First-principles data

r²SCAN gives TiCr2GeSe6 (Fdd2) a crystallographic density D_x of 5.27 g cm⁻³, an energy relative to the most stable decomposition products of 59 meV atom⁻¹ and an E_coh of 3.87 eV atom⁻¹.
r²SCAN+rVV10 gives ilmenite KSbO3 a crystallographic density D_x of 4.57 g cm⁻³, an energy relative to the most stable decomposition products of 12 meV atom⁻¹ and an E_coh of 4.29 eV atom⁻¹.
r²SCAN predicts that ZrO2 (Cmcm) has a crystallographic density D_x of 4.45 g cm⁻³, an energy relative to the most stable decomposition products of 328 meV atom⁻¹ and an E_coh of 7.21 eV atom⁻¹. Experimentally, ZrO2 (phase not stated) has a density of 5.7 g/cm³ (298 K) and a cohesive energy of 7.573 eV per atom (heats of formation).
GGA-PBEsol predicts that Ti4Mo2Mn7 (R-3m) has a crystallographic density D_x of 7.67 g cm⁻³, an energy relative to the most stable decomposition products of 21 meV atom⁻¹ and a DOS(E_F) of 1.40 per eV per atom.